First-principles data

[harmonic transition-state theory on rev-vdW-DF2] dissociation of surface-bound SiIOCH(CH2N(CH3)2)(CH3) into surface-bound SiOCH(CH2N(CH3)2)(CH3) and I on Ni/Si-terminated NiSi(010) (axes b < a < c) (remark: this method missed its lab check on barriers): log10 of the forward rate constant in s⁻¹ at 200 °C = 10.2, log10 of the forward rate constant in s⁻¹ at 300 °C = 10.7, log10 of the forward rate constant in s⁻¹ at 400 °C = 11.0, log10 of the reverse rate constant in s⁻¹ at 300 °C, per site at unit coverages = 8.7
[harmonic transition-state theory on optB88-vdW//rev-vdW-DF2] bond scission of adsorbed CHCF2 that gives CCF2* and H* on rhodium (100) (remark: the same calculation in rev-vdW-DF2 missed its lab check on barriers): log10 of the forward rate constant in s⁻¹ at 200 °C = 9.3, log10 of the forward rate constant in s⁻¹ at 300 °C = 10.1, log10 of the forward rate constant in s⁻¹ at 400 °C = 10.6, log10 of the reverse rate constant in s⁻¹ at 300 °C, per site at unit coverages = 5.7